## Mn23O42(AsO4)2 in R-3
r2SCAN+U+rVV10 results
shear modulus μ: 35 GPa
tensile modulus: 87 GPa

## Be7H4Te5 in P1, Sb on Te's site
r2SCAN+rVV10, against HSE06's band edges results
EA − EV of the dopant: 0.84 eV
ionization energy of the deepest defect level, measured from the nearer band edge: 0.84 eV

## ZnZrN₂ in P2/m
HSE06 hybrid DFT results
cell volume per atom: 12 Å^3/atom

## NiCu₄Ge in P2₁/m
r2SCAN meta-GGA results
K0: 167 GPa

## Ni₇AlP in Pmmm, (115) surface plane
RPBE results
remark: relaxed again to a volume 10% larger than its try's
RPBE adsorption energy of N: -0.08 eV
RPBE adsorption energy of O: -0.06 eV
RPBE adsorption energy difference E_ads(N) − E_ads(O): -0.02 eV

## ZnGa₄As₄S in R3m
HSE06 hybrid DFT results
cell volume per atom: 22 Å^3/atom

## Rb2NaRuBr6 in I4/m
r2SCAN+rVV10 results
Wulff-shape surface energy Σγ_hkl A_hkl/ΣA_hkl: 0.29 J/m²
Wulff area fraction of the main facet family: 36 %
flatness of the equilibrium crystal habit: 1
elongation of the equilibrium morphology: 1.04
Wulff shape sphericity Ψ: 0.95
formation energy E_f of 5 nm NPs: -1.241 eV atom⁻¹

## Tl₄V₂O₇ in P-3m1
r2SCAN meta-GGA results
mass per unit volume: 7.21 g cm⁻³
energy relative to competing phases: -16 meV per atom
E_coh: 4.76 eV atom⁻¹
measured: Tl4V2O7 (phase not stated): density 8.21 g/cm³ (292 K)

## KFeSiO₄ in Cc
r2SCAN+U results
ΔEf: -2.4 eV atom⁻¹

## Mn₂Co₃Si in Cmmm
r2SCAN meta-GGA results
net magnetization: 1.5 μB per atom

## Cs2UO4 in I4/mmm
r2SCAN meta-GGA results
K0: 47 GPa

## Lu₁₅MgTi₇VO₄₀ in P1
r2SCANh results
calculated energy band gap: 3.4 eV